First-principles data

When tetragonal SrHfPt(100) surface (P4/nmm, no. 129) (7.0 Å film) is calculated with DFT (LDA), the work function is 2.55 eV.

We ran DFT-PBEsol on MnFe3Te4 (P-43m) (remark: not the ground state) and found that its energy of formation is 0.13 eV per atom.